Compound & Symmetry & Case & Functional & E_form [eV atom⁻¹] \\
\hline
B₃S₆Sb & No. 9 & - & r²SCAN & -0.45 \\
SrMnTc2O6 & R3 & - & r²SCAN+U & -2.14 \\
KO₈TaV₂ & No. 148 & spin-paired calculation & r²SCAN & -2.70 \\
Br₄NbSe₄Si & No. 2 & - & r²SCAN+D4 & -0.74 \\
perovskite F₃NaV & - & - & r²SCAN+rVV10 & -3.05 \\
Ce2OsIr3Si4 & P-4m2 & - & PBE & -0.96 \\
CuGeLi₂ & No. 216 & - & PBE & -0.33 \\
C2HN3Cl4 & P1 & - & r²SCAN+D3 & -0.04 \\